Computed values

MS-B86bl gives the (10-10) surface of Sc6PtSe2 (P-62m) (6.5 Å film) a density of states within about 0.2 eV of the Fermi level of 1.211 states/eV per atom. r2SCAN predicts that BeCdSi2P4 (I-4) has a mean electron effective mass of 0.34 m_e. PET-OMat-S (machine-learned potential) predicts that Pt5Ni4 (C2/m) has a lowest optical phonon at the zone centre (negative if imaginary) of 66.66 cm⁻¹. HSE06 gives Ca₂LaAg₂Al₇ (R3̄m) (remark: doubtful: it includes the strain energy of another functional's geometry) a formation energy of -0.39 eV/atom. PBEsol gives In substituting for Ge in Ga2Ge2O7 (P21/c) (1 in 8) a net spin moment of the cell of 1 μB and a largest spin moment on one atom of 0.451 μB. BEEF-vdW predicts that W₃Ti₅Si₈ (Pmm2) has a density of states within about 0.4 eV of the Fermi level of 0.564 states/eV per atom. PBEsol gives the (112̄0) CsRbAuCl surface (R3m) (slab thickness = 9.6 Å) an ionization energy of 4.63 eV. PET-MAD-S 1.6 (machine-learned potential) gives MoWSb₃ (Cm) a transverse speed of sound in a polycrystal of 2.463 km/s and an elastic Debye temperature of 293.0 K. HSE06 gives Nb substituting for Ta (3-fold site) in Ta3InB2 (P63/mmc) (1 in 18) a density of states within about 0.4 eV of the Fermi level of 0.228 states/eV per atom. PBEsol gives ZrNiGe (P6₃mc) an elastic constant C33 of 233.0 GPa, an elastic constant C44 of 105.7 GPa, a Poisson's ratio (Hill average) of 0.257, a longitudinal speed of sound in a polycrystal of 5.912 km/s, a transverse speed of sound in a polycrystal of 3.379 km/s and an elastic Debye temperature of 448.1 K. HSE03 predicts that the neutral indium vacancy (site 8 of 8) in a sheet of ordered InSe₀.₇₅S₀.₂₅ (32-atom simulation cell) (remark: doubtful: the cells may differ in a second way, such as a distortion that only some of them made, so their differences needn't come from the stated change) has a calculated widest gap near the Fermi level of 1.563 eV, a net spin moment of the cell of 1 μB and a largest spin moment on one atom of 0.251 μB. r2SCAN+SOC gives MgIn₂Bi (P4/mmm) (remark: doubtful) a density of states within about 0.4 eV of the Fermi level of 0.417 states/eV per atom.